First-principles data

clean (100)-oriented TiN surface, MoOCl4 adsorbed on a full inhibitor layer of pyridine (bound by pyridine → C5H4N* + ½ H2; 4.5 per nm²), less one molecule per cell,, 1.78 nm² cell / transition-state theory on rev-vdW-DF2//r²SCAN+rVV10 (remark: not checked against measurements; with estimated vibrations) / activation energy for molecular desorption from the Arrhenius equation at 400 °C 2.28 eV / base-10 logarithm of the rate constant for desorption of the intact molecule in s⁻¹ at 250 °C -3.7 / base-10 logarithm of the rate constant for desorption of the intact molecule in s⁻¹ at 400 °C 1.2 / base-10 logarithm of the rate constant for desorption of the intact molecule in s⁻¹ at 550 °C 4.3
amorphous SiO2 with 4.1×10¹⁴ OH/cm², Mo(CO)6 adsorbed on a full inhibitor layer of 1,3-dimethylimidazol-2-ylidene (bound by IMe + H* → C5H9N2*; 0.7 per nm²), 1.45 nm² cell / transition-state theory on ωB97M-V//r²SCAN+rVV10 (remark: not checked against measurements; one patch of a glass that a learned potential made; the slab has a lower form; with estimated vibrations) / activation energy for molecular desorption from the Arrhenius equation at 250 °C 0.53 eV / base-10 logarithm of the rate constant for desorption of the intact molecule in s⁻¹ at 150 °C 10.1 / base-10 logarithm of the rate constant for desorption of the intact molecule in s⁻¹ at 250 °C 11.3 / base-10 logarithm of the rate constant for desorption of the intact molecule in s⁻¹ at 350 °C 12.1
bare W(110) slab, bis(cyclopentadienyl)dimethylhafnium adsorbed on a full inhibitor layer of ethanol (bound by EtOH → C2H5O* + ½ H2; 6.7 per nm²), 1.48 nm² cell / transition-state theory on optB88-vdW//r²SCAN+rVV10 (remark: not checked against measurements; with estimated vibrations) / activation energy for molecular desorption from the Arrhenius equation at 250 °C 0.66 eV / base-10 logarithm of the rate constant for desorption of the intact molecule in s⁻¹ at 150 °C 9.9 / base-10 logarithm of the rate constant for desorption of the intact molecule in s⁻¹ at 250 °C 11.4 / base-10 logarithm of the rate constant for desorption of the intact molecule in s⁻¹ at 350 °C 12.4
amorphous HfO2 with 6.7 OH per nm², HfCl4 adsorbed on a full inhibitor layer of (dimethylamino)trimethylsilane (bound by SiMe3(NMe2) + H* → SiC3H9* + C2H7N; 2.5 per nm²), 1.19 nm² cell / transition-state theory on HSE06-D3(BJ)//r²SCAN+rVV10 (remark: not checked against measurements; one patch of a glass that a learned potential made; with estimated vibrations) / activation energy for molecular desorption from the Arrhenius equation at 250 °C 1.50 eV / base-10 logarithm of the rate constant for desorption of the intact molecule in s⁻¹ at 150 °C 1.1 / base-10 logarithm of the rate constant for desorption of the intact molecule in s⁻¹ at 250 °C 4.5 / base-10 logarithm of the rate constant for desorption of the intact molecule in s⁻¹ at 350 °C 6.8
amorphous Al2O3 with 7.2×10¹⁴ OH/cm², Mo(CO)6 adsorbed on a full inhibitor layer of butanoic acid (bound by nPrCOOH + OH* → C4H7O2* + H2O; 4.5 per nm²), 1.11 nm² cell / transition-state theory on optB88-vdW//r²SCAN+rVV10 (remark: not checked against measurements; one patch of a glass that a learned potential made; the slab has a lower form; with estimated vibrations) / activation energy for molecular desorption from the Arrhenius equation at 250 °C 0.53 eV / base-10 logarithm of the rate constant for desorption of the intact molecule in s⁻¹ at 150 °C 10.1 / base-10 logarithm of the rate constant for desorption of the intact molecule in s⁻¹ at 250 °C 11.3 / base-10 logarithm of the rate constant for desorption of the intact molecule in s⁻¹ at 350 °C 12.1
bare Ru(0001), (cyclopentadienyl)tris(dimethylamido)hafnium adsorbed on a full inhibitor layer of aniline (bound by aniline → C6H6N* + ½ H2; 1.9 per nm²), 1.57 nm² cell / transition-state theory on optB88-vdW//r²SCAN+rVV10 (remark: not checked against measurements; with estimated vibrations) / activation energy for molecular desorption from the Arrhenius equation at 250 °C 1.12 eV / base-10 logarithm of the rate constant for desorption of the intact molecule in s⁻¹ at 150 °C 5.7 / base-10 logarithm of the rate constant for desorption of the intact molecule in s⁻¹ at 250 °C 8.3 / base-10 logarithm of the rate constant for desorption of the intact molecule in s⁻¹ at 350 °C 10.0
bare Cu(111), tetrakis(ethylmethylamido)hafnium adsorbed on a full inhibitor layer of ethanol (bound by EtOH → C2H5O* + ½ H2; 4.7 per nm²), less one molecule per cell,, 1.48 nm² cell / transition-state theory on optB88-vdW//r²SCAN+rVV10 (remark: not checked against measurements; with estimated vibrations) / activation energy for molecular desorption from the Arrhenius equation at 250 °C 1.12 eV / base-10 logarithm of the rate constant for desorption of the intact molecule in s⁻¹ at 150 °C 7.1 / base-10 logarithm of the rate constant for desorption of the intact molecule in s⁻¹ at 250 °C 9.7 / base-10 logarithm of the rate constant for desorption of the intact molecule in s⁻¹ at 350 °C 11.4
AlN(0001) with every outermost Al atom capped, 75% by NH2 and 25% by NH3, (ethylcyclopentadienyl)(pyrrolyl)ruthenium adsorbed, 1.00 nm² cell / transition-state theory on HSE06-D3(BJ)//r²SCAN+rVV10 (remark: not checked against measurements; the polar slab has an unscreened field) / activation energy for molecular desorption from the Arrhenius equation at 250 °C 0.73 eV / base-10 logarithm of the rate constant for desorption of the intact molecule in s⁻¹ at 150 °C 9.0 / base-10 logarithm of the rate constant for desorption of the intact molecule in s⁻¹ at 250 °C 10.7 / base-10 logarithm of the rate constant for desorption of the intact molecule in s⁻¹ at 350 °C 11.8 / base-10 logarithm of the rate constant for desorption of the intact molecule in s⁻¹ at 450 °C 12.6
bare Mo(110) slab, MoO2Cl2 adsorbed on a full inhibitor layer of (dimethylamino)trimethylsilane (bound by SiMe3(NMe2) → SiC5H14N* + ½ H2; 2.0 per nm²), 1.54 nm² cell / transition-state theory on r²SCAN+rVV10 (remark: not checked against measurements; with estimated vibrations) / activation energy for molecular desorption from the Arrhenius equation at 400 °C 1.84 eV / log10 of the prefactor of molecular desorption in s⁻¹ at 400 °C 18.2 / base-10 logarithm of the rate constant for desorption of the intact molecule in s⁻¹ at 250 °C 0.4 / base-10 logarithm of the rate constant for desorption of the intact molecule in s⁻¹ at 400 °C 4.4 / base-10 logarithm of the rate constant for desorption of the intact molecule in s⁻¹ at 550 °C 6.9
amorphous Si3N4 with 4.3 NH2 and 4.3 NH per nm², MoCl5 adsorbed on a full inhibitor layer of dichlorodimethylsilane (bound by SiMe2Cl2 + H* → SiC2H6Cl* + HCl; 2.6 per nm²), 1.16 nm² cell / transition-state theory on optB88-vdW//r²SCAN+rVV10 (remark: not checked against measurements; its electronic state is in doubt; one patch of a glass that a learned potential made; the slab has a lower form; with estimated vibrations) / activation energy for molecular desorption from the Arrhenius equation at 400 °C 0.64 eV / base-10 logarithm of the rate constant for desorption of the intact molecule in s⁻¹ at 250 °C 10.4 / base-10 logarithm of the rate constant for desorption of the intact molecule in s⁻¹ at 400 °C 11.8 / base-10 logarithm of the rate constant for desorption of the intact molecule in s⁻¹ at 550 °C 12.6
model of the native oxide film on cobalt, wurtzite CoO(0001) with bridging OH at a surface density of 5.7 nm⁻², butylphosphonic acid adsorbed, 1.40 nm² cell / transition-state theory on optB88-vdW//r²SCAN+rVV10 (remark: not checked against measurements; this method nearly closes the oxide's gap) / activation energy for molecular desorption from the Arrhenius equation at 250 °C 1.99 eV / base-10 logarithm of the rate constant for desorption of the intact molecule in s⁻¹ at 150 °C -2.8 / base-10 logarithm of the rate constant for desorption of the intact molecule in s⁻¹ at 250 °C 1.8 / base-10 logarithm of the rate constant for desorption of the intact molecule in s⁻¹ at 350 °C 4.8 / base-10 logarithm of the rate constant for desorption of the intact molecule in s⁻¹ at 450 °C 7.1
2×1-reconstructed Si(100) with both atoms of each dimer terminated by one H apiece, bis(cyclopentadienyl)ruthenium adsorbed, 1.18 nm² cell / transition-state theory on HSE06-D3(BJ)//r²SCAN+rVV10 (remark: not checked against measurements) / activation energy for molecular desorption from the Arrhenius equation at 250 °C 0.57 eV / base-10 logarithm of the rate constant for desorption of the intact molecule in s⁻¹ at 150 °C 9.4 / base-10 logarithm of the rate constant for desorption of the intact molecule in s⁻¹ at 250 °C 10.8 / base-10 logarithm of the rate constant for desorption of the intact molecule in s⁻¹ at 350 °C 11.6 / base-10 logarithm of the rate constant for desorption of the intact molecule in s⁻¹ at 450 °C 12.2
amorphous Ta2O5 with 4.7×10¹⁴ OH/cm², HfCl4 adsorbed on a full inhibitor layer of butanethiol (bound by BuSH + OH* → C4H9S* + H2O; 3.1 per nm²), less one molecule per cell,, 1.27 nm² cell / transition-state theory on ωB97M-V//r²SCAN+rVV10 (remark: not checked against measurements; one patch of a glass that a learned potential made; the slab has a lower form; with estimated vibrations) / activation energy for molecular desorption from the Arrhenius equation at 250 °C 1.92 eV / base-10 logarithm of the rate constant for desorption of the intact molecule in s⁻¹ at 150 °C -5.6 / base-10 logarithm of the rate constant for desorption of the intact molecule in s⁻¹ at 250 °C -1.2 / base-10 logarithm of the rate constant for desorption of the intact molecule in s⁻¹ at 350 °C 1.8